Computed values

the gas-phase protolysis Hf(NH2)3I + NH3 → Hf(NH2)4 + HI by ωB97X-D3(BJ) => first reactant's reacting Hf–I bond length 2.72 angstrom, Mayer bond order of the reacting Hf-I bond in the first reactant 1.00, atomic charge of Hf in the first reactant from Hirshfeld population analysis 0.70 e, bond distance d(H–N) (reactant 2, reacting bond) 1.01 angstrom, H-N Mayer BO (reacting bond, reactant 2) 1.00